| compound | system | theory | remark | shear domain wall thickness in the FK model [nm] |
|---|---|---|---|---|
| antiparallel CaBr₂ bilayer (CdI₂ structure type) for the AbC AcB-to-AbC BaC sliding transition | site order: bottom to top, uppercase = anion | r2SCAN+rVV10 | this method missed its lab check | 3.06 |
| antiparallel bilayer of Bi2Se3 sliding from AbCaB CbAcB to AbCaB AcBaC stacking | site order: bottom to top, uppercase = anion | optB86b-vdW | the same calculation in r2SCAN+rVV10 missed its lab check; sensitive to the choice of valence shells | 3.30 |